Simulation summary

PdCrTiO6 in P42nm
functional: r2SCAN+U
volume: 10 Å³/atom

Zr8Bi in Cmcm
functional: r2SCAN
volume: 23 Å³/atom

Fe3 Ni13 in P4/mmm
functional: r2SCAN
volume: 11 Å³/atom

As4 Si1 Te7 in P-3m1
functional: rev-vdW-DF2
volume: 27 Å³/atom